Simulation summary

## rutile SnO2 (space group P42/mnm)
r²SCAN results
energy relative to the Fddd structure: -512.6 meV/atom

## low quartz (silicon dioxide)
PBE results
energy relative to the Fddd structure: -7.55 meV/atom

## titanium digermanide (TiGe2) (space group No. 139)
LDA results
remark: doubtful: it includes the strain energy of another functional's geometry
energy relative to the Fddd structure: 182.5 meV/atom